- Pb₂HgSe₂Te in P-3m1: PET-MAD-S 1.6 (machine-learned potential) (remark: doubtful: the cell is unstable against strain in DFT) elastic constant C11 45.65 GPa, elastic constant C12 60.61 GPa, elastic constant C13 39.69 GPa, elastic constant C33 70.09 GPa, elastic constant C44 -6.64 GPa
- Ti2Mo2S5Te3 in P3m1, +1.5% uniaxial strain along [1-100]: optB86b-vdW density of states within about 0.4 eV of the Fermi level 0.471 states/eV per atom
- Ge₃Si₂C in P3m1, biaxial ε_∥ = +1.6%, (11-20) plane: SG4 density of states within about 0.2 eV of the Fermi level 0.112 states/eV per atom, energy relative to the unstrained cell 5.686 meV/atom, mean in-plane stress, positive in tension 3.166 GPa
- LiLaAg2 in R-3m: r²SCAN lowest optical phonon at the zone centre (negative if imaginary) 91.58 cm⁻¹
- LuCuCd in P63/mmc: GGA-PBEsol elastic Debye temperature 204.9 K
- HfZrMoRh in P4mm: MACE-MPA-0 (machine-learned potential) volume 18 Å³ per atom
- SiGe in R-3m, -0.75% biaxial strain in the (0001) plane: Tersoff (force field) volume 21 Å³ per atom
- FrRbAg₂Te₂ in C2/m: vdW-DF-cx theoretical band gap 0.4 eV